Formula	Symmetry	System	Theory	l = 1 component of the spin population in the atom's PAW sphere [electrons]
alpha-Al2O3	R-3c	Ga on Al's site next to a vacancy of O, charge -1, spin 1/2, about C1 symmetry, nucleus: O with 4 Al at 1.85 to 2.01 Å, 2.95 Å from the atom with the most spin	DFT-HSE06	0.016